DFT results

[ωB97M-V//ωB97X-D3(BJ)] gas-phase dissociation ZnCl2(PMe3)⁻ → ZnCl(PMe3) + Cl⁻ (remark: not checked against measurements): energy change on dissociation at 0 K = 1.51 eV
[ωB97M-V//ωB97X-D3(BJ)] the gas-phase dissociation Ir(CO)3⁺ → Ir(CO)2 + CO⁺ (remark: not checked against measurements): energy change on dissociation at 0 K = 7.88 eV
[ωB97M-V//ωB97X-D3(BJ)] the gas-phase dissociation InH2(SMe)⁻ → InH2⁻ + SMe (remark: not checked against measurements): energy change on dissociation at 0 K = 2.47 eV
[ωB97M-V//ωB97X-D3(BJ)] gas-phase dissociation Mo(O2CH)3⁻ → Mo(O2CH)2⁻ (rearranged) + O2CH (remark: not checked against measurements; a ground state's spin is unsure): energy change on dissociation at 0 K = 4.81 eV
[ωB97M-V//ωB97X-D3(BJ)] dissociation of gas-phase AlO(OH)⁺ into Al(OH)⁺ and O (remark: not checked against measurements): energy change on dissociation at 0 K = 3.66 eV
[ωB97M-V//ωB97X-D3(BJ)] the gas-phase dissociation AlF2(NH2)⁺ → AlF(NH2)⁺ + F (remark: not checked against measurements): energy change on dissociation at 0 K = 4.08 eV
[ωB97M-V//ωB97X-D3(BJ)] the gas-phase dissociation AlMe2(OtBu)⁺ → AlMe2 + OtBu⁺ (rearranged) (remark: not checked against measurements): energy change on dissociation at 0 K = 2.08 eV
[ωB97M-V//ωB97X-D3(BJ)] the gas-phase dissociation GeN⁺ → Ge⁺ + N, parent molecule: germanium mononitride (remark: not checked against measurements): energy change on dissociation at 0 K = 1.93 eV
[ωB97M-V//ωB97X-D3(BJ)] the gas-phase dissociation InFBr2⁻ → InFBr⁻ + Br (remark: not checked against measurements): energy change on dissociation at 0 K = 2.26 eV
[ωB97M-V//ωB97X-D3(BJ)] the gas-phase dissociation Ru(CO)3(NCMe)⁻ → Ru(CO)2(NCMe)⁻ + CO, NCMe: acetonitrile (remark: not checked against measurements): energy change on dissociation at 0 K = 1.36 eV
[ωB97M-V//ωB97X-D3(BJ)] ZrCl2 + F⁺ dissociation channel of isolated ZrFCl2⁺ (remark: not checked against measurements): energy change on dissociation at 0 K = 16.35 eV
[ωB97M-V//ωB97X-D3(BJ)] the gas-phase dissociation HNO⁻ → NH + O⁻ (remark: not checked against measurements): energy change on dissociation at 0 K = 4.02 eV
[ωB97M-V//ωB97X-D3(BJ)] gas-phase dissociation InCl2(OEt)⁻ → InCl2 + OEt⁻ (remark: not checked against measurements): energy change on dissociation at 0 K = 3.42 eV
[ωB97M-V//ωB97X-D3(BJ)] the gas-phase dissociation GeEtCl3⁻ → GeCl3⁻ + C2H5 (remark: not checked against measurements): energy change on dissociation at 0 K = 0.62 eV
[ωB97M-V//ωB97X-D3(BJ)] dissociation of rearranged CH2FO⁺ into HCOF⁺ and H in the gas phase, parent molecule: fluoromethoxy radical (remark: not checked against measurements): energy change on dissociation at 0 K = 5.46 eV
[ωB97M-V//ωB97X-D3(BJ)] the gas-phase dissociation PdCpF⁺ → PdF + Cp⁺ (remark: not checked against measurements): energy change on dissociation at 0 K = 2.46 eV
[ωB97M-V//ωB97X-D3(BJ)] gas-phase dissociation TiF4(NH3)⁺ (in loosely held pieces) → TiF4 + NH3⁺ (remark: not checked against measurements): energy change on dissociation at 0 K = 0.52 eV
[ωB97M-V//ωB97X-D3(BJ)] unimolecular decomposition IF4⁻ → F⁻ + IF3 in vacuum (remark: not checked against measurements): energy change on dissociation at 0 K = 3.25 eV
[ωB97M-V//ωB97X-D3(BJ)] the gas-phase dissociation Si(iBu)Cl3⁺ → SiCl3 + iBu⁺ (rearranged) (remark: not checked against measurements): energy change on dissociation at 0 K = 0.40 eV
[ωB97M-V//ωB97X-D3(BJ)] gas-phase dissociation BMe2(CH2tBu)⁺ → BMe2 + CH2tBu⁺ (rearranged) (remark: not checked against measurements): energy change on dissociation at 0 K = 1.61 eV
[ωB97M-V//ωB97X-D3(BJ)] gas-phase dissociation Nb(NMe2)5⁺ → Nb(NMe2)4⁺ + NMe2 (remark: not checked against measurements): energy change on dissociation at 0 K = 0.90 eV
[ωB97M-V//ωB97X-D3(BJ)] the gas-phase dissociation GeOI2⁻ → GeI2 + O⁻ (remark: not checked against measurements): energy change on dissociation at 0 K = 4.71 eV
[ωB97M-V//ωB97X-D3(BJ)] gas-phase dissociation B(iPr)Cl2⁺ → B(iPr)Cl⁺ + Cl (remark: not checked against measurements): energy change on dissociation at 0 K = 1.76 eV
[ωB97M-V//ωB97X-D3(BJ)] the gas-phase dissociation SnMe(OMe)⁺ → Sn(OMe) + CH3⁺ (remark: not checked against measurements): energy change on dissociation at 0 K = 4.14 eV
[ωB97M-V//ωB97X-D3(BJ)] unimolecular decomposition MoOS2⁻ → O⁻ + MoS2 in vacuum (remark: not checked against measurements; unsure, as CCSD(T) disagrees): energy change on dissociation at 0 K = 7.84 eV
[ωB97M-V//ωB97X-D3(BJ)] unimolecular decomposition SnHF⁻ → H⁻ + SnF in vacuum (remark: not checked against measurements): energy change on dissociation at 0 K = 2.91 eV
[ωB97M-V//ωB97X-D3(BJ)] the gas-phase dissociation SiF2(NMe2)⁻ → SiF2⁻ + NMe2 (remark: not checked against measurements): energy change on dissociation at 0 K = 3.54 eV
[ωB97M-V//ωB97X-D3(BJ)] OsOCl2 + O⁺ dissociation channel of isolated OsO2Cl2⁺ (remark: not checked against measurements): energy change on dissociation at 0 K = 8.37 eV
[ωB97M-V//ωB97X-D3(BJ)] gas-phase dissociation C6F14⁻ (much stretched) → n-C3F7⁻ + n-C3F7, parent molecule: perfluorohexane (remark: not checked against measurements): energy change on dissociation at 0 K = 1.72 eV
[ωB97M-V//ωB97X-D3(BJ)] gas-phase dissociation Ge(tBu)Cl3⁺ → GeCl3 + tBu⁺ (remark: not checked against measurements): energy change on dissociation at 0 K = 0.30 eV
[ωB97M-V//ωB97X-D3(BJ)] unimolecular decomposition PFCl⁻ → Cl⁻ + PF in vacuum (remark: not checked against measurements): energy change on dissociation at 0 K = 1.23 eV
[ωB97M-V//ωB97X-D3(BJ)] gas-phase dissociation SnMeI2⁻ → SnMeI⁻ + I (remark: not checked against measurements): energy change on dissociation at 0 K = 3.20 eV